r²SCAN gives BaAuGa [Pnma, No. 62] a ρ of 8.619 g/cm^3, a ⟨d_NN⟩ of 2.890 Å, a lattice constant a of 7.885 Å, a b-axis length of 5.044 Å, a lattice constant c of 7.829 Å and a Ga–neighbour distance averaged over the 4 closest atoms of 2.827 Å.